Computed values

formula  symmetry  functional  average volume per atom [Å³ per atom]
ZrWC2  P4/mmm  PET-OMat-S (machine-learned potential)  11.6